Simulation summary

crystal & system & theory & remark & ground-state intrinsic atomic orbital (IAO) charge on the yttrium atom [e] \\
\hline
monoclinic HfO$_{2}$(001)/amorphous SiO$_{2}$ stack & added Y atom (bonded to 7 O at 2.06 to 2.74 Å; 1.0 Å into the monoclinic HfO2 from the interface) at Y on Hf's site (charge +1; 1.0 Å into the monoclinic HfO2 from the interface) in a stack & HSE06 hybrid DFT & one small model of the interface & 1.31 \\